Formula & System & Functional & Remark & Ti 2p3/2 binding energy (referenced to the vacuum level of the adsorbate-free surface, calibrated to one measured line) [eV] \\
\hline
hydroxylated anatase TiO2(001), with 4.7 terminal OH per nm² & surface Ti atom (bonded to 5 O, and to Cl of the adsorbate; 1.6 Å below the adsorbate-free surface's top heavy atom; one of 2 alike) beside intact adsorbed SiHCl3, coverage 0.78 per nm² & r2SCAN ΔSCF on r2SCAN+rVV10 geometries & its lab check passed, but had no case like this; the real surface's full reconstruction is left out; its calibration, in a metal, may not carry over; less sure for a transition metal in a compound & 463.46 \\